r²SCAN+U gives orthorhombic FeMnY2O7 (Imma, #74) a volume of 11.2 Å³ per atom.